| Crystal | Symmetry | System | Theory | Result |
|---|---|---|---|---|
| monoclinic Ir3Al4 | C2/m | at the lattice parameters of Ni3Al4 | GGA-PBEsol | density of states within about 0.2 eV of the Fermi energy 0.388 states/eV per atom |
| MnCoPt3Pd3 | P-4m2 | -1.2% uniaxial strain along [001] | GGA-PBE | density of states within about 0.2 eV of the Fermi energy 1.155 states/eV per atom; DOS spin polarization near E_F -25.38 %; maximum local spin moment 3.856 μ_B; strain energy per atom 0.915 meV/atom; uniaxial stress (tension positive) -1.533 GPa |
| orthorhombic NbZr3Si4 | Pmmm | at the lattice parameters of NbTi3Si4 | SCAN | density of states within about 0.2 eV of the Fermi energy 0.438 states/eV per atom |
| HfPtSe2Te2 | P2/m | at 6 GPa | r²SCAN | density of states within about 0.2 eV of the Fermi energy 0.212 states/eV per atom |
| rhombohedral PdNi | R-3m | - | LDA | density of states within about 0.2 eV of the Fermi energy 1.670 states/eV per atom; Fermi-surface average of v_F 2.866 10⁵ m/s; DOS spin polarization near E_F -72.99 %; maximum local spin moment 0.786 μ_B |
| Cd4SSeTe2 | Pm | - | LDA | density of states within about 0.2 eV of the Fermi energy 0.259 states/eV per atom |
| Y2CrMnO6 | P-6m2 | -2.4% biaxial strain in the (10-10) plane | GGA-PBE | density of states within about 0.2 eV of the Fermi energy 0.254 states/eV per atom; DOS spin polarization near E_F 99.93 %; maximum local spin moment 3.599 μ_B; strain energy per atom 11.42 meV/atom; avg. in-plane stress (+ = tension) -5.775 GPa |
| trigonal CoCu2 | P-3m1 | - | r²SCAN | density of states within about 0.2 eV of the Fermi energy 0.557 states/eV per atom; Fermi-surface average of v_F 5.246 10⁵ m/s; DOS spin polarization near E_F -49.27 %; maximum local spin moment 1.912 μ_B |